{"compound": "D024 TiPt3", "system": "Co at the Pt position (site 2 of 2), 1 in 24", "method": "DFT (PBEsol)", "density of states within about 0.4 eV of the Fermi level [states/eV per atom]": 0.534, "spin polarisation near the Fermi level [%]": -8.57, "net spin moment of the cell [μB]": 0.788, "largest spin moment on one atom [μB]": 0.936}
{"compound": "Ca2Ir4InGe3", "space_group": "C222", "system": "As substituting for Ge (5-fold site), 1 in 9", "method": "r2SCAN+SOC", "density of states within about 0.4 eV of the Fermi level [states/eV per atom]": 0.381}
{"compound": "tetragonal Ti8Nb", "space_group": "I4/mmm", "system": "(001) surface plane, 8.0 Å film", "method": "r2SCAN+SOC", "remark": "doubtful: it includes the strain energy of another functional's geometry", "surface energy [J/m²]": 1.8}
{"compound": "CaTi2O5", "space_group": "P-1", "method": "MACE-MPA-0+D3(BJ) (machine-learned potential)", "volume [Å³ per atom]": 12}
{"compound": "tetragonal Zn3GaAl12", "space_group": "P4/mmm", "system": "neutral Zn vacancy (site 1 of 2), 32-atom cell", "method": "DFT (PBEsol)", "density of states within about 0.4 eV of the Fermi level [states/eV per atom]": 0.400}
{"compound": "cubic Ti4As3", "space_group": "I-43d", "system": "neutral Ti self-interstitial, 28-atom cell, As-rich", "method": "DFT (PBEsol)", "formation energy [eV]": 5.0}
{"compound": "rhombohedral AuBi2Sb", "space_group": "R-3m", "system": "(10-10) surface plane, 11.2 Å film", "method": "HSE06 hybrid DFT", "remark": "doubtful: it includes the strain energy of another functional's geometry", "surface energy [J/m²]": 0.4}
{"compound": "monoclinic TiNbCo2Al2", "space_group": "Pm", "method": "PET-OMat-S (machine-learned potential)", "volume [Å³ per atom]": 14}
{"compound": "monoclinic Hg5Zn2Se2Te5", "space_group": "Cm", "method": "DFT (PBEsol)", "lattice constant a [Å]": 7.691, "lattice constant b [Å]": 4.439, "lattice constant c [Å]": 25.55}
{"compound": "Sr2Au2PAs", "space_group": "P-6m2", "system": "(11-20) surface, 11.0 Å film", "method": "TASK", "calculated smallest direct gap [eV]": 0.512}
{"compound": "rhombohedral Rb2K2BeAs2", "space_group": "R-3m", "system": "(11-20) surface plane, 14.2 Å film", "method": "DFT (PBEsol)", "electron affinity [eV]": 2.3}
{"compound": "orthorhombic ordered GeS0.5Te0.5", "space_group": "Pmc21", "system": "2D form, 2 layers", "method": "SG4", "remark": "doubtful", "ionization potential [eV]": 4.3}
{"compound": "MoCr3Rh4", "space_group": "I4/mmm", "system": "(100) surface, 3.7 Å film", "method": "r2SCAN meta-GGA", "remark": "not the ground state; doubtful: the run may have ended in a false, metastable or unconverged electronic or spin state", "spin polarisation near the Fermi level [%]": 37.37}
{"compound": "In2Al2NAs3", "space_group": "Amm2", "system": "neutral As-on-N antisite, 32-atom cell, from the pure elements", "method": "DFT-LDA", "remark": "doubtful: it includes the strain energy of another functional's geometry", "formation energy [eV]": -0.6}
{"compound": "monoclinic Y2IrNi", "space_group": "P21/m", "system": "(100) surface plane, 10.4 Å film", "method": "HSE06 hybrid DFT", "density of states within about 0.2 eV of the Fermi level [states/eV per atom]": 0.434}
{"compound": "trigonal MgZn2SSe2", "space_group": "P3m1", "system": "(11-20) surface plane, 6.0 Å film", "method": "AM05", "remark": "doubtful: it includes the strain energy of another functional's geometry", "surface energy [J/m²]": 0.5}